First-principles data

| formula | system | theory | remark | z_max(molecules) − z_max(uncoated surface), excluding H atoms [Å] |
|---|---|---|---|---|
| pristine (111) facet of Ir | ordered monolayer of the thiol C11H24S (R-SH → RS* + ½ H2, R = undecyl), coverage 4.49 molecules nm⁻², 2 per surface cell | rev-vdW-DF2 | this kind of calculation missed its lab check | 13.1 |
| bare Ta(110) | ordered monolayer of the carboxylic acid C3H6O2 (R-COOH → RCOO* + ½ H2, R = ethyl), 3.72 molecules per nm², 2 per cell | rev-vdW-DF2 | this kind of calculation missed its lab check; a carboxylate has bent over, and binds through its carbon too | 3.6 |
| uncovered (10-10) surface of hexagonal wurtzite-type ZnO | ordered monolayer of the phosphonic acid C10H6F17O3P (R-PO(OH)2 → RPO3H* + H*, R = 1H,1H,2H,2H-perfluorodecyl, H* on a surface anion), coverage 1.99 molecules nm⁻², 1 per surface cell | rev-vdW-DF2 | this kind of calculation missed its lab check | 10.6 |